TaNbAs4 (Cm), -1.5% uniaxial strain along [001]
functional: MACE-MPA-0 (machine-learned potential)
energy relative to the unstrained structure: 2.348 meV atom⁻¹
uniaxial stress (+ tensile, − compressive): -2.722 GPa

Ga4AlSb5 (Imm2), +6.75% shear strain between [001] and [010]
functional: GGA-PBEsol
energy relative to the unstrained structure: 15.70 meV atom⁻¹
shearing stress (τ): 2.572 GPa

HgZn<sub>2</sub>CdSSe<sub>3</sub> (Cm), biaxially strained by -1.5% in the (001) plane
functional: PET-OMat-S (machine-learned potential)
energy relative to the unstrained structure: 2.589 meV atom⁻¹
mean biaxial stress (tension positive): -1.083 GPa

coloradoite (HgTe), biaxially strained by +2.4% in the (001) plane
functional: rVV10
energy relative to the unstrained structure: 3.337 meV atom⁻¹
mean biaxial stress (tension positive): 0.600 GPa

Ge<sub>7</sub>Si<sub>3</sub> (R3m), biaxially strained by +1.6% in the (11-20) plane
functional: MACE-MPA-0 (machine-learned potential)
energy relative to the unstrained structure: 5.449 meV atom⁻¹
mean biaxial stress (tension positive): 2.376 GPa

Cd<sub>2</sub>SnO<sub>4</sub> (Pbam), under uniaxial strain of +2.25% in the [001] direction, other dimensions fixed
functional: GGA-PBEsol
energy relative to the unstrained structure: 5.040 meV atom⁻¹
uniaxial stress (+ tensile, − compressive): 5.553 GPa

GaAl5SbAs5 (P3m1), -3% biaxial strain in the (0001) plane
functional: GFN1-xTB (tight binding)
energy relative to the unstrained structure: 18.41 meV atom⁻¹
mean biaxial stress (tension positive): -4.554 GPa

CsSrCO<sub>3</sub>F (P-6m2), biaxially strained by +0.75% in the (11-20) plane
functional: SevenNet-0 (machine-learned potential)
energy relative to the unstrained structure: 0.507 meV atom⁻¹
mean biaxial stress (tension positive): 0.585 GPa

InCl<sub>2</sub>Br (C2/m), under +1.5% shear between [010] and [001]
functional: rVV10
energy relative to the unstrained structure: 0.181 meV atom⁻¹
shearing stress (τ): 0.136 GPa

ZnTe (P6<sub>4</sub>22), biaxially strained by +2.4% in the (11-20) plane
functional: LDA
energy relative to the unstrained structure: 9.526 meV atom⁻¹
mean biaxial stress (tension positive): 2.559 GPa

WO<sub>3</sub> (P-42<sub>1</sub>m), biaxially strained by -2.25% in the (100) plane
functional: vdW-DF-C09
remark: doubtful: the cells may differ in a second way, such as a distortion that only some of them made, so their differences needn't come from the stated change
energy relative to the unstrained structure: -5.545 meV atom⁻¹

Hg3ZnSe4 (R3m), +2% biaxial strain in the (11-20) plane
functional: r²SCAN+D4
energy relative to the unstrained structure: 5.588 meV atom⁻¹
mean biaxial stress (tension positive): 1.633 GPa

wurtz-kesterite Cu<sub>2</sub>ZnSiS<sub>4</sub>, -1% [100] uniaxial strain
functional: PET-OMat-S (machine-learned potential)
energy relative to the unstrained structure: 0.824 meV atom⁻¹
uniaxial stress (+ tensile, − compressive): -1.399 GPa

AgZn<sub>2</sub>GaSe<sub>4</sub> (I-42m), -1.2% [110] uniaxial strain
functional: r²SCAN
energy relative to the unstrained structure: 0.718 meV atom⁻¹
uniaxial stress (+ tensile, − compressive): -0.813 GPa

Ag2CdZrS4 (I-42m), -1% biaxial strain in the (100) plane
functional: GGA-PBEsol
energy relative to the unstrained structure: 0.444 meV atom⁻¹
mean biaxial stress (tension positive): -0.285 GPa

LaBi<sub>2</sub>O<sub>4</sub>Br (P4/mmm), -1.6% [100] uniaxial strain
functional: r²SCAN+D3(BJ)-ATM
energy relative to the unstrained structure: 1.759 meV atom⁻¹
uniaxial stress (+ tensile, − compressive): -1.910 GPa